Computed values

Calculations on MoOF4 adsorbed on a full inhibitor layer of acetic acid (bound by AcOH + OH* → C2H3O2* + H2O; 3.4 per nm²) on a-SiO2 slab with 4.1 surface OH per nm² (slab cell with a surface area of 1.45 nm²) with transition-state theory on r2SCAN+rVV10 (remark: not checked against measurements; one patch of a glass that a learned potential made; the slab has a lower form; with estimated vibrations) yield a Arrhenius activation energy of molecular desorption (400 °C) of 1.12 eV, a log10 of the prefactor of molecular desorption in s⁻¹ (400 °C) of 17.9, a log10 of the rate constant of molecular desorption in s⁻¹ (250 °C) of 7.1, a log10 of the rate constant of molecular desorption in s⁻¹ (400 °C) of 9.5 and a log10 of the rate constant of molecular desorption in s⁻¹ (550 °C) of 11.0.
With transition-state theory on ωB97M-V//r2SCAN+rVV10, we obtain for dichlorobis(cyclopentadienyl)hafnium adsorbed on β-Si3N4(0001) with 6.0 OH and 6.0 NH per nm² (1.50 nm² cell) (remark: not checked against measurements; the slab has a lower form) a Arrhenius activation energy of molecular desorption (250 °C) of 0.79 eV, a log10 of the rate constant of molecular desorption in s⁻¹ (150 °C) of 8.3, a log10 of the rate constant of molecular desorption in s⁻¹ (250 °C) of 10.2, a log10 of the rate constant of molecular desorption in s⁻¹ (350 °C) of 11.4 and a log10 of the rate constant of molecular desorption in s⁻¹ (450 °C) of 12.2.